{"formula": "Ti5In11", "sg": "P4mm, #99", "xc": "MACE-MPA-0 (machine-learned potential)", "volume [Å³/atom]": 20.7}
{"formula": "Co4Ga3Al", "sg": "R-3m, #166", "case": "under 1.5 GPa pressure", "xc": "HSE06", "volume [Å³/atom]": 11.3}
{"formula": "Rh7Ag", "sg": "Fm-3m, #225", "xc": "GFN1-xTB (tight binding)", "volume [Å³/atom]": 14.8}
{"formula": "KNa3I4", "sg": "Cmmm, #65", "xc": "HSE06", "volume [Å³/atom]": 36.9}
{"formula": "CuPAsN", "sg": "I212121, #24", "xc": "PET-OMat-S (machine-learned potential)", "volume [Å³/atom]": 14.8}
{"formula": "Zn5Cu", "sg": "P4/mmm, #123", "xc": "TM", "volume [Å³/atom]": 13.3}
{"formula": "Mn3CoPtNi", "sg": "P4mm, #99", "xc": "PBEsol", "volume [Å³/atom]": 12.6}
{"formula": "FeCo4Ni2", "sg": "R3m", "case": "-1.5% biaxial strain in the (0001) plane", "xc": "MEAM (force field)", "volume [Å³/atom]": 10.9}